With r2SCAN+U, we obtain for La2NiScO6 in P21/c an electron band mass of 1.10 mₑ. With r2SCAN+U, we obtain for tetragonal Y2Mo2O7 in #88 an electron band mass of 1.80 mₑ. With r2SCAN+U, we obtain for double perovskite Sr2NiTeO6 in #12 an electron band mass of 0.41 mₑ. With r2SCAN, we obtain for triclinic KCuUS4 in #2 an electron band mass of 8.70 mₑ. Calculations on rhombohedral K2Ta4O11 in #167 with r2SCAN yield an electron band mass of 1.60 mₑ. With r2SCAN+rVV10, we obtain for monoclinic Ga2AtBr in #12 an electron band mass of 0.41 mₑ. With r2SCAN, we obtain for tetragonal CsBaPaO4 in #107 an electron band mass of 25.00 mₑ. With r2SCAN+U, we obtain for Co2Fe3Cr(PO4)6 in R3 an electron band mass of 14.00 mₑ. Calculations on Fr3AuS2 in R-3c with r2SCAN+rVV10 yield an electron band mass of 0.44 mₑ. With r2SCAN+U, we obtain for Rb3PbMn2F9 in P-3m1 an electron band mass of 2.00 mₑ. Calculations on rhombohedral NiMoF6 in #148 with r2SCAN+U yield an electron band mass of 30.00 mₑ. Calculations on monoclinic ZnGe2F6 in #15 with r2SCAN+rVV10 yield an electron band mass of 2.20 mₑ. Calculations on monoclinic cesium lithium tungstate (CsLiWO4) in #9 with r2SCAN yield an electron band mass of 0.61 mₑ. Calculations on triclinic NaH2As3O9 in #2 with r2SCAN yield an electron band mass of 0.55 mₑ. With r2SCAN, we obtain for triclinic BiCuO(AsO4) in #2 an electron band mass of 8.10 mₑ. Calculations on orthorhombic CdPdPt2O6 in #65 with r2SCAN yield an electron band mass of 3.50 mₑ. With r2SCAN, we obtain for triclinic MnAl2Se3S in #1 an electron band mass of 2.40 mₑ. With r2SCAN, we obtain for tetragonal Sr2HTeF in #119 an electron band mass of 0.65 mₑ. Calculations on triclinic NpBr4Cl2 in #2 with r2SCAN+rVV10 yield an electron band mass of 12.00 mₑ. With r2SCAN, we obtain for monoclinic Na3FeSe3 in #14 an electron band mass of 18.00 mₑ. With r2SCAN, we obtain for tetragonal NaMgAs in #129 an electron band mass of 0.17 mₑ. Calculations on TaVSe3 in C2/m with r2SCAN+rVV10 yield an electron band mass of 1.20 mₑ. With r2SCAN+rVV10, we obtain for triclinic chromium thiophosphate (CrPS4) in #2 an electron band mass of 2.70 mₑ. With r2SCAN, we obtain for triclinic KLiS2O7 in #2 an electron band mass of 0.63 mₑ.